First-principles data

cobalt thiogallate (I-4)
functional: r²SCAN
lattice parameter a: 5.275 Å
cell length c: 10.40 Å
measured: a = 5.254, c = 10.393 Å (α)

Zr4ZnInC2 (P-6m2), (11-20) face, t_film = 6.6 Å
functional: HSE06
calculated bandgap: 0.00 eV

K2CuIrH6 (P-3m1), (11-20) face, t_film = 11.3 Å
functional: PBEsol
surface energy γ: 0.34 J m⁻²

A15 niobium-germanium
functional: PBEsol
DOS within ~0.4 eV of E_F: 1.100 states/eV per atom

europium stannate pyrochlore, V_{Eu} (q = 0), supercell size: 44 atoms
functional: HSE06
net μ_spin per cell: 39 μ_B
maximum spin magnetic moment on a single atom: 5.968 μ_B

AgNCO (P21/m), Ge_{C}, 1/8 substitution
functional: PBE0-1/3
calculated largest energy gap near the Fermi level: 4.654 eV
calculated energy gap between occupied and unoccupied states: 4.654 eV

LaCo2Ga5 (Immm), (100) face, t_film = 4.0 Å
functional: r²SCAN
E_vac − E_F: 3.87 eV

CuCd2InSe4 (Cm), Cu_{Cd} (q = 0) (site 1 of 2), supercell size: 32 atoms
functional: r²SCAN
mean outward relaxation of the nearest neighbours around the defect: -0.194 Å
largest displacement of a host atom: 0.206 Å